crystal	symmetry	system	method	remark	E_f [eV atom⁻¹]	expt.
TiPdSi	Pnma	-	optB88-vdW	doubtful: it includes the strain energy of another functional's geometry	-0.77	-
SnPt2Co2U	Imm2	1 + 1 superlattice	LDA	doubtful: it includes the strain energy of another functional's geometry	-0.32	-
Mn2WVTa4	P4/mmm	1 + 1 superlattice	LDA	doubtful: it includes the strain energy of another functional's geometry	-0.11	-
Ag2SiTeSe2	Cmc21	-	PBEsol	-	-0.15	-
rock-salt PbSe	Fm-3m	-	RPA@r2SCAN	-	-0.64	formation enthalpy = -102.9 kJ/mol (298 K)
Mo5Nb	C2/m	-	r2SCAN+SOC	doubtful: it includes the strain energy of another functional's geometry	-0.06	-
IrFe3Ti2Hf2	P4mm	2 + 2 superlattice	BEEF-vdW	doubtful: it includes the strain energy of another functional's geometry	-0.45	-
Sc6AsPS4	Pmmm	1 + 1 superlattice	PBEsol	-	-1.85	-
NbHfSeSTe2	P3m1	1 + 1 superlattice	LDA	-	-0.90	-
CuIr2Co2Fe3	P4mm	1 + 1 superlattice	MACE-MPA-0 (machine-learned potential)	-	0.04	-
Au2Ti3Hf3	Pmmm	1 + 1 superlattice	PET-OMat-S (machine-learned potential)	-	-0.25	-
Au4In4SnBi	P3m1	1 + 1 superlattice	SevenNet-l3i5 (machine-learned potential)	-	-0.07	-
MgZnPd6Cu4	P-3m1	1 + 1 superlattice	MS-B86bl	doubtful: it includes the strain energy of another functional's geometry	-0.34	-
Zn2VSe2S2	C2	1 + 1 superlattice	SevenNet-l3i5 (machine-learned potential)	-	-0.64	-
TaNb3Co2Ni2	Cm	2 + 2 superlattice	r2SCAN	-	-0.04	-
InSc3Se3S3	R3	2 + 2 superlattice	PET-OMat-S (machine-learned potential)	-	-1.43	-
Nb6CoRh	Pm-3	1 + 1 superlattice	r2SCAN+rVV10	-	-0.15	-
SnAg5	Cmmm	-	LAK	-	0.07	-
Rh3Ir3Pu2B4	P6/mmm	1 + 1 superlattice	LDA	doubtful: it includes the strain energy of another functional's geometry	-0.57	-
AlGa3Ba	I4mm	-	MACE-MPA-0 (machine-learned potential)	-	-0.40	-
PtPdV6	P-4m2	2 + 2 superlattice	PET-OMAD-S (machine-learned potential)	-	-0.31	-
Co2CuPtNi2Si6	Pc	2 + 2 superlattice	PET-OMat-S (machine-learned potential)	-	-0.30	-
SmLiTeSe	R-3m	2 + 2 superlattice	PET-OMat-S (machine-learned potential)	-	-1.48	-
HfFeZn2Ag2	Imm2	1 + 1 superlattice	HSE06	-	0.08	-